1. HfIr6Si4 in P-6m2, hexagonal, neutral hafnium on the iridium site (11-fold site), 33-atom supercell, referenced to the pure elements: PET-OMat-S (machine-learned potential) formation energy E_f 0.1 eV